HfZr2AlC4 (Pmmm, No. 47) | PET-OMAD-S (machine-learned potential) | ΔE_f -0.49 eV atom⁻¹